Simulation summary

We ran SCAN0 on SnCdK<sub>2</sub>S<sub>4</sub> [I-42m] ((110) plane strained biaxially by +1.5%) and found that its theoretical direct band gap is 4.108 eV.
We ran sX-LDA on H<sub>4</sub>SnNI<sub>3</sub> [R3] and found that its theoretical direct band gap is 1.495 eV and its m<sub>h</sub>* (harmonic average over directions) is 0.192 m_e.
We ran HSE06 on Tl<sub>2</sub>CaBr<sub>4</sub> [C2/m] and found that its theoretical direct band gap is 4.339 eV.
When HfSnO4 [Cmmm] (at 5 GPa) is calculated with WC, the theoretical direct band gap is 2.493 eV.
We ran PBEsol on KTl2InBr4 [P2/m] (-1.6% biaxial strain in the (100) plane) and found that its theoretical direct band gap is 1.480 eV.
When AgCsO<sub>2</sub> [C2/c] is calculated with HSEsol+SOC, the theoretical direct band gap is 3.248 eV.
We ran HSE06+D3(BJ) on CdYNS [R-3m] and found that its theoretical direct band gap is 1.471 eV and its m<sub>h</sub>* (harmonic average over directions) is 1.377 m_e.
We ran HSE06 on ZnBr<sub>3</sub> [C2] (cell parameters taken from CdBr<sub>3</sub>) (remark: doubtful: it relaxed to a cell whose proportions differ from the given one's by over 8%) and found that its theoretical direct band gap is 3.640 eV.
We ran HSE06 on InYS<sub>2</sub> [R-3m] and found that its theoretical direct band gap is 2.777 eV and its m<sub>h</sub>* (harmonic average over directions) is 0.298 m_e.
We ran HSE06 on HfCs<sub>2</sub>Br<sub>2</sub>I<sub>4</sub> [C2/m] (cell parameters taken from Tl<sub>2</sub>HfBr<sub>2</sub>I<sub>4</sub>) and found that its theoretical direct band gap is 3.116 eV.
We ran r²SCAN on ordered AlP<sub>0.5</sub>As<sub>0.5</sub> [Pmn2<sub>1</sub>] and found that its theoretical direct band gap is 1.748 eV.
When AgSr<sub>2</sub>O<sub>2</sub>I [R-3m] (cell parameters taken from Sr<sub>2</sub>AgO<sub>2</sub>Br) is calculated with HSE06, the theoretical direct band gap is 4.166 eV.